Computed values

Formula	Space group	Case	Theory	Remark	Result
Ag1 Cu2 Ni1	R-3m	-	PET-OMat-S (machine-learned potential)	without LO-TO splitting	maximum zone-center phonon frequency (no LO-TO splitting) 264 cm⁻¹
O4 Si1 Ti1	P2	(010) in-plane biaxial strain of +2%	DFT (PBE)	doubtful	hole eff. mass (directional harmonic avg.) 2.101 m_e
Ga2 N5 Sc2 Y1	R-3m	-	mBJ	-	calculated band gap Eg 1.9 eV
Ba1 Hf1 Mn2 O6	R3	-	DFT (PBE)	-	average electron effective mass 2.70 m_e
BaHF	F-43m	-	DFT (PBE)	doubtful	lowest q = 0 optical phonon frequency ν_opt (minus sign if imaginary) 177.2 cm⁻¹
ordered Ge0.5Si2.5N4	Pm	(010) in-plane biaxial strain of +0.8%	GFN1-xTB (tight binding)	-	average electron effective mass 0.90 m_e
ordered Ge0.5Si0.5O2	P6_3	(0001) in-plane biaxial strain of -1.5%	DFT (PBE)	-	hole eff. mass (directional harmonic avg.) 2.148 m_e; energy relative to the unstrained structure 1.898 meV/atom; average in-plane normal stress (+ tensile, − compressive) -1.116 GPa
NbWAl10	R-3	-1% uniaxial strain along [0001]	rSCAN	-	near-Fermi-level density of states (DOS, window half-width ≈ 0.4 eV) 0.190 states/eV per atom
Mo1 Re1 S4	P-6m2	-	SCAN	-	near-Fermi-level density of states (DOS, window half-width ≈ 0.2 eV) 0.574 states/eV per atom
α-NiS	P6_3/mmc	-	DFT (PBEsol)	-	near-Fermi-level density of states (DOS, window half-width ≈ 0.2 eV) 0.612 states/eV per atom; ⟨vF⟩ 3.642 10⁵ m/s
Ge3 N8 Pb1 Si2	Pm	uniaxial [010] strain of -3.6%	PBE+D3	-	average electron effective mass 0.35 m_e
Zn3SSe2	I-4m2	-	PET-OMat-S (machine-learned potential)	without LO-TO splitting	maximum zone-center phonon frequency (no LO-TO splitting) 281 cm⁻¹